DFT results

At the PBEsol level, a P-on-S substitution (P_S) (site 4 of 4) in CoZr2S4 (Cm, monoclinic) (12.5% P-doped) shows a DOS near E_F (about ±0.4 eV) of 0.558 states/eV per atom, a net spin magnetic moment per cell of 0.000 μ_B and a max. atomic spin moment m_s of 0.000 μ_B. At the PBEsol level, MgY2AlN (P4/mmm) shows a DOS near E_F (about ±0.4 eV) of 0.254 states/eV per atom. According to GFN1-xTB (tight binding), a Si-on-Se substitution (Si_Se) (site 4 of 4) in niobium diselenide (NbSe2) (P-6m2, hexagonal) (1-in-24 replacement) has a DOS near E_F (about ±0.4 eV) of 1.139 states/eV per atom. At the r2SCAN level, a neutral Ga monovacancy (V_Ga) in Ga2NiSc6 (P-62m, hexagonal) (periodic cell with 27 atoms) (remark: doubtful) shows a DOS near E_F (about ±0.4 eV) of 0.766 states/eV per atom, a spin polarization near the Fermi level of 35.41 %, a net spin magnetic moment per cell of 10.66 μ_B and a max. atomic spin moment m_s of 0.485 μ_B. According to PBEsol, a neutral Sc monovacancy (V_Sc) in Rh6IrSc (Fm-3m, cubic) (periodic cell with 32 atoms) has a DOS near E_F (about ±0.4 eV) of 0.987 states/eV per atom. According to HSE06, AgPd5 (P4/mmm, tetragonal) has a DOS near E_F (about ±0.4 eV) of 0.966 states/eV per atom. According to r2SCAN, a Ca-on-Ta substitution (Ca_Ta) (site 2 of 2) in 6R-tantalum(IV) sulfide (R3m, rhombohedral) (1-in-8 replacement) has a DOS near E_F (about ±0.4 eV) of 0.369 states/eV per atom. At the r²SCAN+D3(BJ)-ATM level, CsPd2F5 (C2/c) shows a DOS near E_F (about ±0.4 eV) of 0.492 states/eV per atom. At the optB88-vdW level, AlZn4Au3Ca2 (P-4m2, tetragonal) shows a DOS near E_F (about ±0.4 eV) of 0.410 states/eV per atom. At the HSE06 level, a neutral O vacancy (site 2 of 3) in NbTi3O8 (Immm) (36-atom cell) (remark: doubtful: the run may have ended in a false, metastable or unconverged electronic or spin state) shows a DOS near E_F (about ±0.4 eV) of 0.324 states/eV per atom. According to r2SCAN, WMoTa2Si2C6 (Cm, monoclinic) has a DOS near E_F (about ±0.4 eV) of 0.386 states/eV per atom, a Voigt–Reuss–Hill shear modulus of 92.22 GPa, a Hill-averaged Young's modulus of 243.2 GPa, a ΔH_mix relative to TaMoSiC3 (P3m1) and TaWSiC3 (P3m1) of -1.625 meV/atom, a Voigt-Reuss-Hill Poisson ratio ν_VRH of 0.318 and an aggregate compressional wave velocity V_P of 6.341 km s⁻¹. According to r²SCAN+rVV10, Cr2W6V3 (C2/m, monoclinic) has a DOS near E_F (about ±0.4 eV) of 0.519 states/eV per atom. At the r2SCAN level, Na2LiF4 (Fd-3m, cubic) shows a DOS near E_F (about ±0.4 eV) of 1.768 states/eV per atom. According to r²SCAN+D3(BJ)-ATM, a neutral C monovacancy (V_C) (5-fold site) in Zr2Ti4C5 (R-3m, rhombohedral) (periodic cell with 33 atoms) has a DOS near E_F (about ±0.4 eV) of 0.552 states/eV per atom. At the HSE06 level, HfPd6In (P4/mmm) shows a DOS near E_F (about ±0.4 eV) of 0.207 states/eV per atom. According to rVV10, Mo4Se6TeS (P1) has a DOS near E_F (about ±0.4 eV) of 0.337 states/eV per atom, a highest phonon frequency at q = 0 for the cell used in the calculation of 319.1 cm⁻¹ and a ΔH_mix relative to Mo2Se3Te (P-1) and Mo2Se3S (P-1) of 2.392 meV/atom.